Simulation summary

formula & symmetry & theory & resistivity–mean free path product along the worst axis [×10⁻¹⁶ Ω m²] \\
\hline
Ba3Mg2In7 & R-3m & r2SCAN & 26.6 \\